First-principles data

compound, symmetry, system, theory, result
indium aluminum oxide InAlO3, No. 161, -, mBJ, mean electron effective mass 0.37 m_e
NbPd2 intermetallic, No. 71, +1.2% (001) biaxial strain, rMS-RPBEl, density of states within about 0.2 eV of the Fermi level 0.634 states/eV per atom; mean Fermi velocity 5.319 10⁵ m/s
Y2OS2, No. 129, in the Bi2OS2 lattice, HSE06+D3(BJ), mean electron effective mass 0.39 m_e
Pt4CoAl5 intermetallic, No. 123, -, HSE06, density of states within about 0.2 eV of the Fermi level 0.258 states/eV per atom; spin polarisation near the Fermi level 1.77 %; largest spin moment on one atom 1.499 μB
Fe3Pt2Co3, P-4m2, -, WC, density of states within about 0.2 eV of the Fermi level 1.015 states/eV per atom; spin polarisation near the Fermi level -54.35 %; largest spin moment on one atom 2.823 μB
Co2Cu2Ni, P-1, P-1 order with 50% unlike pairs, PBEsol, density 9.380 g/cm³; mean distance to the nearest neighbour 2.447 Å; lattice constant a 4.257 Å; lattice constant b 4.334 Å; lattice constant c 6.520 Å
Na3PuO4, Fmmm, +2.4% biaxial strain in the (001) plane, HSE06, net magnetic moment 0.4 μB/atom
BaIrCu2 intermetallic, No. 166, -, r2SCAN, volume 22 Å³/atom